Task: estimate the DFT (r2SCAN) result for beryllium hydroxide (Be(OH)$_2$) [P2$_1$2$_1$2$_1$].
Answer: Pugh's ductility index (B/G) 1.36, compressional wave velocity 7.56 km s⁻¹, transverse speed of sound 4.61 km s⁻¹, average sound speed v$_{avg}$ 5.09 km s⁻¹, T$_D$ 782 K and lower limit of lattice thermal conductivity 2.5 W/(m K)